We ran ωB97X-D3(BJ) on the bimolecular gas-phase abstraction step SiCl3 + MoCl4 → SiCl4 + MoCl3 and found that its entropy of reaction at 298 K and 1 bar is -15.6 J/(mol K) and its ZPE contribution to the enthalpy of reaction is 2.1 kJ/mol.
We ran ωB97X-D3(BJ) on the gas-phase ligand exchange TaHCl4 + SiH4 → TaH2Cl3 + SiH3Cl and found that its entropy of reaction at 298 K and 1 bar is 17.0 J/(mol K) and its ZPE contribution to the enthalpy of reaction is 2.8 kJ/mol.
We ran ωB97X-D3(BJ) on the gas-phase protolysis Sn(OH)Cl3 + H2O → Sn(OH)2Cl2 + HCl and found that its entropy of reaction at 298 K and 1 bar is -2.4 J/(mol K) and its ZPE contribution to the enthalpy of reaction is -6.3 kJ/mol.
We ran PBE0-D3(BJ) on the gas-phase reaction ZrCl4 + NH3 → ZrCl3(NH2) + HCl (remark: not checked against measurements) and found that its reaction entropy at 298 K and 1 bar is 25 J/(mol K).
We ran ωB97X-D3(BJ) on the gas-phase ligand-exchange reaction NbHCl4 + SiH4 → NbH2Cl3 + SiH3Cl and found that its entropy of reaction at 298 K and 1 bar is 30.0 J/(mol K) and its ZPE contribution to the enthalpy of reaction is -0.5 kJ/mol.
We ran ωB97X-D3(BJ) on the bimolecular oxidative-addition reaction between Pt(CH2CHCH2)2(g) and CH3CH2I(g) producing Pt(CH2CHCH2)2(C2H5)I(g) and found that its entropy of reaction at 298 K and 1 bar is -178.7 J/(mol K) and its ZPE contribution to the enthalpy of reaction is 8.7 kJ/mol.
When the gas-phase ligand-exchange reaction In(CH3)3 + GeH4 → InH(CH3)2 + GeH3CH3 is calculated with ωB97X-D3(BJ), the entropy of reaction at 298 K and 1 bar is 2.2 J/(mol K) and the ZPE contribution to the enthalpy of reaction is 1.8 kJ/mol.
We ran ωB97X-D3(BJ) on Cu(acac)2 + Al(C2H5)3 → Cu(C2H5)(acac) + Al(C2H5)2(acac) (ligand exchange, gas phase) (acac: acetylacetonate) and found that its entropy of reaction at 298 K and 1 bar is 10.5 J/(mol K) and its ZPE contribution to the enthalpy of reaction is 1.6 kJ/mol.
We ran ωB97X-D3(BJ) on the gas-phase oxidative addition Rh(MeCp) + CH4 → RhH(MeCp)(CH3) and found that its entropy of reaction at 298 K and 1 bar is -148.4 J/(mol K) and its ZPE contribution to the enthalpy of reaction is 1.4 kJ/mol.
When the gas-phase silylation Hf(N(CH3)2)3Cp + SiH4 → Hf(N(CH3)2)3(SiH3) + CpH is calculated with ωB97X-D3(BJ), the entropy of reaction at 298 K and 1 bar is 44.0 J/(mol K) and the ZPE contribution to the enthalpy of reaction is 3.5 kJ/mol.
We ran ωB97X-D3(BJ) on the gas-phase ligand exchange NbH3Cp2 + AlH3 → NbH4Cp + AlH2Cp and found that its entropy of reaction at 298 K and 1 bar is 73.9 J/(mol K) and its ZPE contribution to the enthalpy of reaction is -8.2 kJ/mol.
When the gas-phase silylation NbCl5 + Si2Cl6 → Nb(SiCl3)Cl4 + SiCl4 is calculated with ωB97X-D3(BJ), the entropy of reaction at 298 K and 1 bar is -3.1 J/(mol K) and the ZPE contribution to the enthalpy of reaction is 0.7 kJ/mol.
We ran ωB97X-D3(BJ) on the gas-phase protolysis Ti(CH3)2Cp2 + CH3OH → Ti(CH3O)(CH3)2Cp + CpH and found that its entropy of reaction at 298 K and 1 bar is 44.2 J/(mol K) and its ZPE contribution to the enthalpy of reaction is -11.4 kJ/mol.
When the gas-phase protolysis Pt(CH3)3Cp + HBr → Pt(CH3)3Br + CpH is calculated with ωB97X-D3(BJ), the entropy of reaction at 298 K and 1 bar is 37.0 J/(mol K) and the ZPE contribution to the enthalpy of reaction is 8.0 kJ/mol.
We ran ωB97X-D3(BJ) on the gas-phase ligand exchange NiCl2 + In(CH3)3 → Ni(CH3)Cl + In(CH3)2Cl and found that its entropy of reaction at 298 K and 1 bar is 15.2 J/(mol K) and its ZPE contribution to the enthalpy of reaction is 0.4 kJ/mol.
We ran ωB97X-D3(BJ) on the bimolecular oxidative-addition reaction between RhCl(CO)(g) and HF(g) producing RhHClF(CO)(g) and found that its entropy of reaction at 298 K and 1 bar is -127.1 J/(mol K) and its ZPE contribution to the enthalpy of reaction is 4.3 kJ/mol.
We ran ωB97X-D3(BJ) on the gas-phase protolysis Ni(CH2CHCH2)Cp + PH3 → Ni(PH2)Cp + CH3CHCH2 and found that its entropy of reaction at 298 K and 1 bar is 66.6 J/(mol K) and its ZPE contribution to the enthalpy of reaction is 3.2 kJ/mol.